Calculated properties

When CGaMn₂ MAX phase is calculated with DFT-r2SCAN, the E_f is -0.17 eV/atom. When FeTi2O2(PO4)2 (P21/c) is calculated with r2SCAN+U, the E_f is -2.75 eV/atom.